cobalt rhodium germanide (CoRhGe) in #62 by r2SCAN => enthalpy of formation -0.24 eV per atom
gadolinium ruthenium phosphide (GdRu2P2) in #139 by r2SCAN => cell volume per atom 15.8 Å³/atom
Si: silicon with 1 Au, 2 C and 2 H added, and 2 Si removed, structure 3dc348 by r2SCAN => E_rel (start = 0) -4.21 eV
Be2Al3As3I4 in C2221 by HSE06+D3 => computed Eg 2.55 eV
PdS6Cl2 in #14 by vdW-DF3-opt2 => computed Eg 1.68 eV
MgNi2Ga in Fm-3m by r2SCAN => cell volume per atom 12.5 Å³/atom
CaFe2O4-type NaScHfO4 by r2SCAN => computed Eg 4.66 eV
TiMo2CN2 in #194 by r2SCAN => enthalpy of formation -0.81 eV per atom
Sr3H4(BH4)2 in #12 by r2SCAN => D_calc 2.60 g/cm3, E_compound − E_competing phases 1 meV/atom, cohesive energy Ec 3.20 eV per atom
lutetium nickel arsenide (LuNiAs) in #216 by r2SCAN => magnetic moment 0.00 Bohr magnetons per atom
cesium scandium arsenide (Cs3ScAs2) in #72, (100) surface plane by r²SCAN+rVV10 => specific surface energy 0.20 J/m^2
Ac2AsTe in #166 by r2SCAN => D_calc 7.68 g/cm3, E_compound − E_competing phases -26 meV/atom, cohesive energy Ec 4.89 eV per atom, N(EF) 0.42 per eV per atom
rubidium lead bismuth fluoride (RbPbBiF6) in #107 by r2SCAN => cell volume per atom 17.7 Å³/atom
Th5GeS4(110) surface in #139 by PBE => electron work function 2.66 eV
LiPt in P-6m2 by r2SCAN => enthalpy of formation -0.65 eV per atom
Ca(OH)Cl in #186 by r²SCAN+rVV10 => enthalpy of formation -2.40 eV per atom